Simulation summary

Crystal & System & Method & Remark & Energy relative to bulk rutile (P42/mnm) [meV per cation] \\
\hline
free-standing rutile (P42/mnm) TiO₂(110) slab with 2 cation layers & pristine surface & PBEsol on r²SCAN+rVV10 geometries & not checked against measurements; these methods wrongly put other TiO2 phases below rutile & 257.9 \\